DFT results

Crystal  Case  Method  Remark  Maximum deposition temperature within the ALD window, scanned from 50 to 400 °C [°C]
thermal ALD of Ru on Ru(0001) from Ru(CH2CHCH2)2(cod), then O3, then H2  doses: 10 Pa for 2 s then 100 Pa for 10 s then 100 Pa for 10 s, with 5 s purges, cod: 1,5-cyclooctadiene  a mean-field microkinetic model on rev-vdW-DF2 (worse than guessing on published processes)  this model missed its lab check; the model has no sink for the precursor's carbon, so any that stays limits growth; no sign that the precursor is stable; rests on which adsorbates are assumed to crowd each other; the precursor may go on decomposing, so the real window may end far lower; the film may be impure  400
Rh deposition on a Rh(111) substrate by thermal ALD with sequential exposures to Rh(C5H5)(1,3-C4H6), O2 and finally H2  doses: 10 Pa for 2 s then 100 Pa for 10 s then 100 Pa for 10 s, with 5 s purges  a mean-field microkinetic model on rev-vdW-DF2 (worse than guessing on published processes)  this model missed its lab check; the precursor already loosens a ligand as it lands; the model has no sink for the precursor's carbon, so any that stays limits growth; no sign that the precursor is stable; the precursor may go on decomposing, so the real window may end far lower; the film may be impure  400
Ir deposited on Ir(211) by thermal ALD with alternating Ir(MeCp)(CHD) and N2H4 pulses  doses: 10 Pa for 2 s then 100 Pa for 10 s, with 5 s purges, chd: 1,3-cyclohexadiene  a mean-field microkinetic model on RPBE//rev-vdW-DF2 (worse than guessing on published processes)  this model missed its lab check; every site acts as a step edge in the model; the precursor already loosens a ligand as it lands; the model has no sink for the precursor's carbon, so any that stays limits growth; no sign that the precursor is stable  400
three-step thermal ALD of IrSi (IrCl(CO)3/SiH4/H2) on the Si termination of IrSi(011) (axis convention b < a < c)  doses: 10 Pa for 2 s then 100 Pa for 10 s then 100 Pa for 10 s, with 5 s purges  a mean-field microkinetic model on RPBE//rev-vdW-DF2 (worse than guessing on published processes)  this model missed its lab check; growth from the precursor alone may be false; the model has no sink for the precursor's carbon, so any that stays limits growth; no sign that the precursor is stable; some by-products' volatility is assumed; a dose's limit may be the assumed depth at some temperatures  225
thermal CoSi ALD sequence Co(tmeda)Cl2/purge/SiHCl3/purge/H2/purge on Co/Si-terminated CoSi(100)  doses: 10 Pa for 2 s then 100 Pa for 10 s then 100 Pa for 10 s, with 5 s purges, tmeda: tetramethylethylenediamine  a mean-field microkinetic model on rev-vdW-DF2 (worse than guessing on published processes)  this model missed its lab check; growth from the precursor alone may be false; the precursor already loosens a ligand as it lands; the model has no sink for the precursor's carbon, so any that stays limits growth; no sign that the precursor is stable; some by-products' volatility is assumed; the precursor may go on decomposing, so the real window may end far lower; the film may be impure; a dose's limit may be the assumed depth at some temperatures  400
three-reactant thermal ALD of molybdenum on the Mo(110) facet, with a Mo(C6H6)(CO)3 dose, then an O2 dose, then a H2 dose  doses: 10 Pa for 2 s then 100 Pa for 10 s then 100 Pa for 10 s, with 5 s purges  a mean-field microkinetic model on RPBE//rev-vdW-DF2 (worse than guessing on published processes)  this model missed its lab check; the model has no sink for the precursor's carbon, so any that stays limits growth; no sign that the precursor is stable; saturation is unsure, as dense layers rebuild the surface; near this end, growth that counts as self-limited may still rise with the dose  175